Computed values

With r2SCAN+rVV10, we obtain for Ba$_2$BiScS$_5$ (space group Cmc2$_1$) a gap slope with pressure of -107 meV/GPa, a computed gap slope with log volume of 4.59 eV, a computed least direct gap slope with log volume of 4.48 eV and a hydrostatic bulk modulus of 42.7 GPa.